DFT results

oxygen adatom on platinum (111)
functional: r²SCAN+rVV10
remark: the program warned about an electronic state
d_min(adatom–Pt) at the saddle point of the lowest-energy hopping path: 1.96 Å
hTS of the easiest hop (zero at the clean surface's outermost atom): 1.38 Å
Bader charge in the transition state (TS) of the easiest hop: -0.70 e
magnitude of the adatom's Hirshfeld spin moment at the transition state of the lowest-barrier hop: 0.00 Bohr magnetons